DFT results

Task: estimate the r²SCAN result for Ba₂AuGe₃ (space group #187).
Answer: wavelength (dip in reflectance) 500 nm and reflectance (dip in reflectance) 32 %

Q: What does r²SCAN give for YbHg₃ (space group #194)?
A: The states at the Fermi level per eV per atom of its element (Yb 5d) is 0.75, the states at the Fermi level per eV per atom of its element (Yb 4f) is 0.52 and the states at the Fermi level per eV per atom of its element (Hg 5d) is 0.013.

Task: estimate the r2SCAN+U result for Co₅Cr₃O₁₆ (space group #8).
Answer: nearest neighbours (Cr–O) 1.78 Å and nearest neighbours (Co–O) 1.84 Å

Task: estimate the r²SCAN result for LaSnS₃ (space group #62).
Answer: permittivity at 633 nm (ε1) 9.6 and permittivity at 633 nm (ε2) 5.3

Q: What does r2SCAN+U give for ZnCoCm2O6 (space group R-3)?
A: The volume is 11 Å³/atom.

Q: What does r2SCAN + SOC give for C18H10Cl2N2O4 (space group P21/c)?
A: The valence spin splitting is 0.00 meV, the valence spin splitting coefficient α is 0.00 eV Å, the conduction spin splitting is 0.00 meV and the conduction spin splitting coefficient α is 0.00 eV Å.

Task: estimate the r²SCAN result for Na2Zn2O3 (space group P21/c).
Answer: nearest neighbours (Zn–O) 1.94 Å and nearest neighbours (Na–O) 2.32 Å

Q: What does r²SCAN give for Y2MgIr3Ge4 (space group P-4m2)?
A: The states at Fermi level with spin-orbit coupling is 0.44 per eV per atom.

Task: estimate the r²SCAN result for MgNiIn₄ (space group #140).
Answer: resistivity times mean free path along worst axis 19.4 ×10⁻¹⁶ Ω m²

Q: What does r²SCAN give for Sr8Rh2P (space group C2/m)?
A: The field gradient Vzz (Rh) is -2.05 ×10²¹ V/m², the field gradient's asymmetry (Rh) is 0.26, the field gradient Vzz (P) is 2.66 ×10²¹ V/m² and the field gradient's asymmetry (P) is 0.09.

Q: What does r²SCAN give for LaAcO2Se (space group I4mm)?
A: The mean electron mass is 0.72 m_e.

Q: What does r2SCAN+rVV10 give for Ag₂SnSe₃ (space group #43)?
A: The hole mass (along b) is 0.76 m_e, the hole mass (along c) is 0.99 m_e and the hole mass (along a) is 2.2 m_e.

Task: estimate the r²SCAN result for Sc₄Rh₂PtZn (space group #166).
Answer: resistivity times mean free path along worst axis 13.7 ×10⁻¹⁶ Ω m²

Q: What does r2SCAN+rVV10 give for ScInTe₂ (space group #160)?
A: The elastic constant (C11) is 61.2 GPa, the elastic constant (C12) is 21.0 GPa, the elastic constant (C13) is 21.7 GPa, the elastic constant (C33) is 73.4 GPa, the elastic constant (C44) is 22.9 GPa and the elastic constant (C14) is -3.1 GPa.

Task: estimate the r²SCAN result for MgB12C2 (space group C2/c).
Answer: mean Bader basin volume (Mg) 5.1 Å³, mean Bader basin volume (B) 6.5 Å³ and mean Bader basin volume (C) 13.5 Å³

Task: estimate the r2SCAN+rVV10 result for HgI3 (space group C2).
Answer: nearest neighbours (Hg–I) 2.82 Å and nearest neighbours (I–I) 2.93 Å

Q: What does r²SCAN give for Ni₃Cu₂Zn₂ (space group #12)?
A: The electrons per atom (filled shells, Ni 3d) is 9.0, the band centre from the Fermi level (filled shells, Ni 3d) is -1.76 eV, the electrons per atom (filled shells, Cu 3d) is 9.8, the band centre from the Fermi level (filled shells, Cu 3d) is -3.23 eV, the electrons per atom (filled shells, Zn 3d) is 10 and the band centre from the Fermi level (filled shells, Zn 3d) is -7.57 eV.

Q: What does HSE06 give for Ca2[B3O4(OH)4]Cl (space group P21/c)?
A: The calculated band gap is 7.3 eV.

Task: estimate the r²SCAN result for Mg₂Co₃P (space group #194).
Answer: absorption of a small sphere in water (400 to 700 nm) 14 μm²/μm³ and absorption of a small sphere in water (700 to 1350 nm) 4.6 μm²/μm³

Q: What does r2SCAN+rVV10 give for RbNaThSe₃ (space group #11)?
A: The band centre from the valence band top (filled shells, Se 4p) is -1.28 eV.

Task: estimate the r²SCAN result for Ni₃AgN (space group #221) (remark: metallic, and in good metals electrons carry most of the heat).
Answer: bulk over shear modulus 2.75, longitudinal sound speed 5.83 km/s, transverse sound speed 2.88 km/s, mean sound speed 3.24 km/s, Debye temperature 434 K and minimum lattice thermal conductivity 1.3 W/(m K)

Task: estimate the r²SCAN result for Ca₃Mn₃N₅ (space group #2).
Answer: hole mass (at 17° from [011]) 3.3 m_e, hole mass (at 10° from [01−1]) 5.0 m_e and hole mass (at 2° from a) 5.4 m_e

Q: What does HSE06 give for C6H16N6O6 (space group P21/c)?
A: The calculated band gap is 4.2 eV.

Task: estimate the r²SCAN result for Zr₃Ni (space group #63).
Answer: mean Bader charge (Zr) 0.61 e and mean Bader charge (Ni) -1.84 e

Task: estimate the r²SCAN result for Hf₂MnSi₂ (space group #127).
Answer: mean Bader charge (Hf) 1.40 e, mean Bader charge (Mn) 0.08 e and mean Bader charge (Si) -1.44 e

Q: What does r²SCAN give for SrCaLa₂Pt (space group #123)?
A: The resistivity times mean free path along worst axis is 25.6 ×10⁻¹⁶ Ω m².

Q: What does r²SCAN give for Hf2NiAs (space group P21/m)?
A: The resistivity times mean free path along worst axis is 39.9 ×10⁻¹⁶ Ω m².

Task: estimate the r²SCAN result for Li₂Mg₃NpS₆ (space group #12).
Answer: calculated band gap 1.5 eV

Q: What does r2SCAN+rVV10 give for vacancy-ordered double perovskite Cs₂HfCl₆?
A: The energy above hull is 0.0 meV/atom, the cohesive energy is 4.20 eV/atom, the density is 4.01 g/cm³ and the formation energy with spin-orbit coupling is -2.413 eV/atom.
When Cs2HfCl6 (Fm-3m) is measured, the density is 3.9 g/cm³ (single crystal).

Task: estimate the r²SCAN result for Ti₃Sb (space group #63).
Answer: shear modulus 54.2 GPa, Young's modulus 141 GPa, Poisson ratio 0.30, density 6.21 g/cm³, hydrostatic bulk modulus 118 GPa and universal anisotropy index 0.30

Task: estimate the r²SCAN result for Ti₅Ni₂Zn₄ (space group #55).
Answer: plasma frequency 2.49 eV, rms Fermi velocity 2.31 ×10⁵ m/s, resistivity times mean free path 21.7 ×10⁻¹⁶ Ω m², lowest plasma frequency 1.10 eV, highest plasma frequency 3.70 eV and resistivity times mean free path along best axis 11.4 ×10⁻¹⁶ Ω m²

Q: What does r²SCAN give for Fe₂Pt (space group #227)?
A: The colour CIELAB (L*) is 78, the colour CIELAB (a*) is 1, the colour CIELAB (b*) is -3 and the colour CIELAB (C*) is 3.